| Crystal | System | Theory | Remark | Adsorption energy before reaction (negative if bound) [eV] | Reaction energy (from the separated reactants to the separated products) [eV] | Reaction energy (from the separated reactants to the adsorbed products, before desorption) [eV] | Desorption energy of the gaseous product [eV] |
|---|---|---|---|---|---|---|---|
| Ge(100)-(2×1), with one H on each dimer atom | etch step (*Ge)2(*GeH)GeH + H2O(g) → (*Ge)2(*GeH)Ge(OH) + H2(g) (H2O replacing H), 1.28 nm² cell | HSE06-D3(BJ)//r²SCAN+rVV10 with a CCSD(T) cluster correction | not checked against measurements | -0.21 | 0.08 | 0.02 | 0.07 |